{"compound": "Cr2P4O13", "space_group": "P21/c", "method": "r²SCAN+U", "shear elastic modulus [GPa]": 58, "Young modulus [GPa]": 136}